V3Si5C8 in P3m1 by DFT-PBEsol -> energy of formation 0.01 eV per atom
BClBrI in P21/m by DFT (LDA) (remark: doubtful: it includes the strain energy of another functional's geometry) -> energy of formation -0.69 eV per atom
Cd6S2Se3Te in Pm by DFT-r2SCAN -> energy of formation -0.72 eV per atom
Ba2BiNbO6 in R3 by rev-vdW-DF2 -> energy of formation -2.62 eV per atom
InRhCo2C in P4/mmm by mBEEF (remark: doubtful: it includes the strain energy of another functional's geometry) -> energy of formation 0.05 eV per atom
CaPdAgSi2 in I-4m2 by LAK -> energy of formation -0.36 eV per atom
URhSn in P-62m by DFT-HSE06 (remark: doubtful: it includes the strain energy of another functional's geometry) -> energy of formation -1.00 eV per atom
Ca2In in I4/mmm by DFT-PBEsol -> energy of formation -0.35 eV per atom
Ru2RhNi2Al5 in R-3m by DFT-r2SCAN -> energy of formation -0.83 eV per atom
MgNi2Al in P63/mmc by DFT-PBEsol -> energy of formation -0.32 eV per atom
CaTa2O6 in P4/mmm by DFT (LDA) (remark: doubtful: it includes the strain energy of another functional's geometry) -> energy of formation -3.42 eV per atom
Zn2GePbAs4 in I-42m by MACE-MPA-0 (machine-learned potential) -> energy of formation -0.08 eV per atom
ZrTiPd2Si2 in P-4m2 by N12 -> energy of formation -0.68 eV per atom
Ni2CdZnSe4 in I-42m by vdW-DF2 -> energy of formation -0.38 eV per atom
CaSiN2 in I-42d by PBEsol+D3(BJ) -> energy of formation -1.69 eV per atom
Mn3Co2 in C2/c by MACE-MPA-0 (machine-learned potential) -> energy of formation -0.04 eV per atom
Zr5BSn3 in P63/mcm by SevenNet-0 (machine-learned potential) -> energy of formation -0.69 eV per atom
Mg6Rh4ZnCdSi4 in Cm by DFT-r2SCAN -> energy of formation -0.55 eV per atom
Sn2GeS6 in P-3m1 by rev-vdW-DF2 -> energy of formation -0.43 eV per atom
Co4IrPtNi2Al8 in Fmm2 by DFT-r2SCAN -> energy of formation -0.71 eV per atom
Hf2InTe4 in P2/m by MACE-MPA-0 (machine-learned potential) -> energy of formation -0.71 eV per atom
Ir7Ag in Fm-3m by BEEF-vdW -> energy of formation 0.23 eV per atom
Sc10Sb3P5Te2 in Amm2 by MACE-MPA-0 (machine-learned potential) -> energy of formation -1.20 eV per atom
AuSnBi in I4mm by rVV10 -> energy of formation -0.01 eV per atom
Ba2IrPdO6 in Fm-3m by mBEEF -> energy of formation -1.61 eV per atom
Ca2GaSe4 in P21/c by DFT-PBEsol -> energy of formation -1.31 eV per atom
Au3Cu3Ga2 in Pmmm by BEEF-vdW -> energy of formation -0.06 eV per atom
SrAuPb2Ge in I4mm by BEEF-vdW -> energy of formation -0.28 eV per atom
Ca2YO3 in P-3m1 by RPA@r²SCAN -> energy of formation -3.11 eV per atom
La4SSe5 in Immm by AM05 (remark: doubtful: it includes the strain energy of another functional's geometry) -> energy of formation -1.96 eV per atom
Li2C2N2SeS in Pm by DFT-PBEsol -> energy of formation -0.27 eV per atom
Mg3Zn3Se4Te2 in P3m1 by DFT-r2SCAN -> energy of formation -1.04 eV per atom